Calculated properties

formula, symmetry, method, remark, energy of mixing from YSc3GaN5 and YSc3AlN5 in the Imm2 structure [meV/atom]
Y2Sc6AlGaN10, C2, PBEsol, doubtful: the cell and its end members may not have kept one structure, -2.157